{"formula": "MgPdTe", "sg": "No. 216", "xc": "r2SCAN meta-GGA", "shear modulus [GPa]": 24.3, "tensile modulus [GPa]": 66.5, "ν": 0.37, "ρ_calc [g/cm^3]": 6.67, "hydrostatic bulk modulus [GPa]": 83.2, "universal anisotropy index A^U": 0.40}
{"formula": "AgP2S6Sc", "sg": "No. 163", "xc": "r²SCAN+rVV10", "shear modulus [GPa]": 17.2, "tensile modulus [GPa]": 43.6, "ν": 0.27, "ρ_calc [g/cm^3]": 3.18, "hydrostatic bulk modulus [GPa]": 25.1, "universal anisotropy index A^U": 2.3}
{"formula": "C9H12O3S", "sg": "P21", "xc": "r²SCAN+rVV10", "shear modulus [GPa]": 6.5, "tensile modulus [GPa]": 16.9, "ν": 0.29, "ρ_calc [g/cm^3]": 1.45, "hydrostatic bulk modulus [GPa]": 13.0, "universal anisotropy index A^U": 1.7}
{"formula": "CoGa5Ho", "sg": "No. 123", "xc": "r2SCAN meta-GGA", "shear modulus [GPa]": 62.2, "tensile modulus [GPa]": 154, "ν": 0.24, "ρ_calc [g/cm^3]": 8.11, "hydrostatic bulk modulus [GPa]": 98.5, "universal anisotropy index A^U": 0.08}